Computed values

DFT-PBEsol run on trigonal Hg2Ta3Zr2C4 in P-3m1 finished: formation enthalpy = -0.66 eV atom⁻¹
DFT-r2SCAN run on CsYSe2 in P63/mmc finished: formation enthalpy = -2.03 eV atom⁻¹
DFT-r2SCAN run on orthorhombic Zn22Ni35CaGe6 in Cmmm finished: formation enthalpy = -0.20 eV atom⁻¹
DFT-PBEsol run on monoclinic Sr2Mo6O3H2S5 in P2_1/m finished: formation enthalpy = -1.21 eV atom⁻¹
DFT-r2SCAN run on orthorhombic Pt2UBa in Pmmn finished: formation enthalpy = -0.83 eV atom⁻¹
r²SCAN+U run on hexagonal AlBe3CuO5 in P6_3mc finished: formation enthalpy = -2.78 eV atom⁻¹
DFT-r2SCAN run on trigonal CuCaNaSiC6 in P3m1 finished: formation enthalpy = -0.12 eV atom⁻¹
vdW-DF-cx run on hexagonal AlCdLiF6 in P6_322 finished: formation enthalpy = -3.03 eV atom⁻¹
r²SCAN+rVV10 run on monoclinic Bi17GdSb6Se36 in Pm finished: formation enthalpy = -0.44 eV atom⁻¹
r²SCANh run on triclinic Al16BiAg15Te8S24 in P1, spin polarisation off finished: formation enthalpy = -0.78 eV atom⁻¹
r²SCAN+U run on orthorhombic perovskite lanthanum gallium oxide finished: formation enthalpy = -3.05 eV atom⁻¹
DFT-r2SCAN run on Na2Be5O6 in P-4m2 finished: formation enthalpy = -2.45 eV atom⁻¹
DFT-r2SCAN run on tetragonal TaTi4N5 in I4/m finished: formation enthalpy = -1.78 eV atom⁻¹
DFT-r2SCAN run on monoclinic GaZn2RbS4 in C2/c finished: formation enthalpy = -1.12 eV atom⁻¹
DFT-r2SCAN run on tetragonal Ga10NiTi4Ge in I4/mmm finished: formation enthalpy = -0.38 eV atom⁻¹
r²SCAN+U run on orthorhombic LiMnPO4 (LMP) in I2_12_12_1 finished: formation enthalpy = -2.49 eV atom⁻¹